r2SCAN meta-GGA gives CuTi15S32 (Cm) a calculated density of 3.17 g/cm^3, an energy relative to competing phases of 53 meV atom⁻¹ and an energy of cohesion of 4.88 eV atom⁻¹.